| compound | symmetry | system | method | remark | result |
|---|---|---|---|---|---|
| Sb3Se4 | R-3m | - | r²SCAN+D4 | - | electronic density of states near the Fermi level (within about 0.4 eV) 0.373 states/eV per atom |
| trigonal Zr2O | P-3m1 | - | HSE | - | electronic density of states near the Fermi level (within about 0.4 eV) 0.243 states/eV per atom |
| tetragonal AuInBaGe2 | I4mm | neutral gold vacancy, 25-atom cell | HSE | - | electronic density of states near the Fermi level (within about 0.4 eV) 0.339 states/eV per atom |
| trigonal Ti4CSb2P | P-3m1 | neutral oxygen interstitial, 32-atom cell | GGA-PBEsol | - | electronic density of states near the Fermi level (within about 0.4 eV) 0.566 states/eV per atom |
| RuCu4Ni4 | I4/mmm | - | r²SCAN | - | electronic density of states near the Fermi level (within about 0.4 eV) 0.845 states/eV per atom; spin polarization around the Fermi energy -57.48 %; G_VRH 74.04 GPa; modulus of elasticity (Hill average) 197.4 GPa; elastic tensor component C11 327.7 GPa; elastic tensor component C12 102.7 GPa |
| tetragonal NiPt2CoFe6 | P4mm | - | HSE | - | electronic density of states near the Fermi level (within about 0.4 eV) 0.359 states/eV per atom; spin polarization around the Fermi energy -42.73 %; maximum spin magnetic moment on a single atom 3.474 Bohr magnetons |
| MgTi2Sn | P4/mmm | - | DFT-LDA | - | electronic density of states near the Fermi level (within about 0.4 eV) 1.050 states/eV per atom |
| tetragonal V5Sb4 | I4/m | - | GGA-PBEsol | - | electronic density of states near the Fermi level (within about 0.4 eV) 0.696 states/eV per atom |
| tetragonal Mg3Ge2 | P43212 | - | DFT-LDA | - | electronic density of states near the Fermi level (within about 0.4 eV) 0.328 states/eV per atom |
| triclinic Nb2Y2C3 | P-1 | neutral carbon vacancy (next to 3 Nb and 3 Y), 35-atom cell | HISS | - | electronic density of states near the Fermi level (within about 0.4 eV) 0.335 states/eV per atom |
| tetragonal Nb4Ta3Zr | P4/mmm | - | BEEF-vdW | - | electronic density of states near the Fermi level (within about 0.4 eV) 1.511 states/eV per atom |
| orthorhombic IrTaSi | Pnma | zirconium substitutional on tantalum, 1 in 8 | r²SCAN | - | electronic density of states near the Fermi level (within about 0.4 eV) 0.318 states/eV per atom |
| tetragonal Pd5Se8 | I-4m2 | neutral selenium vacancy (3-fold site), 26-atom cell | HSE | - | electronic density of states near the Fermi level (within about 0.4 eV) 0.280 states/eV per atom |
| tetragonal CuNiRu2 | P4/mmm | - | GGA-PBEsol | - | electronic density of states near the Fermi level (within about 0.4 eV) 1.256 states/eV per atom |
| tetragonal La8Sb5Te | I-4 | - | r²SCAN+D3(BJ) | - | electronic density of states near the Fermi level (within about 0.4 eV) 0.901 states/eV per atom |
| cubic IrGe2 | Fm-3m | antimony substitutional on germanium, 1 in 16 | BLYP | - | electronic density of states near the Fermi level (within about 0.4 eV) 0.413 states/eV per atom |
| tetragonal NiPtCo2 | P4/mmm | - | GGA-PBEsol | - | electronic density of states near the Fermi level (within about 0.4 eV) 1.145 states/eV per atom; spin polarization around the Fermi energy -59.15 %; maximum spin magnetic moment on a single atom 1.805 Bohr magnetons |
| monoclinic Nb3TaHf3C7 | Cm | - | OFR2 | - | electronic density of states near the Fermi level (within about 0.4 eV) 0.284 states/eV per atom |
| hexagonal Al3Ir | P63/mmc | - | MS-B86bl | - | electronic density of states near the Fermi level (within about 0.4 eV) 0.228 states/eV per atom |
| tetragonal RuNb3 | P4/mmm | - | MS-PBEl | - | electronic density of states near the Fermi level (within about 0.4 eV) 0.594 states/eV per atom |
| hexagonal MoN | P63/mmc | lutetium substitutional on molybdenum (site 1 of 2), 25% Lu | DFT-LDA | doubtful: the average over energy may be far from the value at the Fermi level itself, and can even change the other way | electronic density of states near the Fermi level (within about 0.4 eV) 0.327 states/eV per atom |
| tetragonal BiAuSr2 | P4/mmm | neutral gold vacancy, 32-atom cell | GGA-PBEsol | - | electronic density of states near the Fermi level (within about 0.4 eV) 0.350 states/eV per atom |
| hexagonal In3Pd2Sc3 | P-62m | zinc substitutional on indium, 1 in 9 | GGA-PBEsol | doubtful: the average over energy may be far from the value at the Fermi level itself, and can even change the other way | electronic density of states near the Fermi level (within about 0.4 eV) 0.596 states/eV per atom |
| orthorhombic CuPt3Ca3 | Cmcm | - | GGA-PBEsol | - | electronic density of states near the Fermi level (within about 0.4 eV) 0.413 states/eV per atom |
| B1 CrN | - | tantalum substitutional on chromium, 1 in 16 | HSE | not the ground state | electronic density of states near the Fermi level (within about 0.4 eV) 0.102 states/eV per atom; spin polarization around the Fermi energy -38.57 %; maximum spin magnetic moment on a single atom 2.616 Bohr magnetons |
| MoNi5 | P-62m | W substituting for Mo, 1 in 6 | HSE | - | electronic density of states near the Fermi level (within about 0.4 eV) 0.628 states/eV per atom |
| tetragonal ZnNi14Ta | P4/mmm | - | GGA-PBEsol | - | electronic density of states near the Fermi level (within about 0.4 eV) 1.339 states/eV per atom; spin polarization around the Fermi energy -40.23 %; maximum spin magnetic moment on a single atom 0.723 Bohr magnetons |
| skutterudite Fe4BaSb12 | - | neutral antimony-on-iron antisite, 34-atom cell | GGA-PBEsol | - | electronic density of states near the Fermi level (within about 0.4 eV) 0.375 states/eV per atom; total spin magnetic moment of the cell 0.000 Bohr magnetons; maximum spin magnetic moment on a single atom 0.000 Bohr magnetons |
| tetragonal Au2VTi5 | P-4m2 | - | vdW-DF-C09 | - | electronic density of states near the Fermi level (within about 0.4 eV) 0.997 states/eV per atom |
| Sn7Ge2Si5 | Imm2 | Al substituting for Sn (site 6 of 7), 1 in 14 | HISS | - | electronic density of states near the Fermi level (within about 0.4 eV) 0.099 states/eV per atom |
| permingeatite (Cu3SbSe4) | - | molybdenum substitutional on antimony, 1 in 4 | BEEF-vdW | doubtful: the average over energy may be far from the value at the Fermi level itself, and can even change the other way | electronic density of states near the Fermi level (within about 0.4 eV) 0.419 states/eV per atom |
| MgTi | P4/nmm | - | r²SCAN | - | electronic density of states near the Fermi level (within about 0.4 eV) 0.615 states/eV per atom |